Computed values

Formula; Space group; Method; Result
Na2Zn3Ge3P4S4; P-4; HSE06 hybrid DFT; calculated band gap 2.25 eV
Cd2Sn2Sb3; No. 166; rev-vdW-DF2; net magnetic moment μ 0.00 μB per atom